First-principles data

hydroxyl-terminated monoclinic HfO2(-111) with 2.3 terminal and 2.3 bridged OH per nm², band of the bend of OH bonded to two Hf (the higher in wavenumber of 2 such; 2 modes per cell) at the reacting site before the step O-H* + WF6 → O-WF5* + HF, 1.3 nm² cell / rev-vdW-DF2 (remark: not checked against measurements) / infrared intensity (per cell, field normal to the surface) 1.4 km/mol
yttrium-doped Hf0.5Zr0.5O2 in the polar Pca2_1 phase, Y on 6.25% of cation sites with compensating V_O on 1.56% of O sites, (001) film at -2% biaxial strain, one quasi-random Hf15Zr15Y2O63 cell, single domain, axis 1 the long one and 3 along the polarization as counted from fluorite / LDA (remark: not checked against measurements) / piezoelectric constant d33,f of a clamped film (along its normal) -2.56 pm/V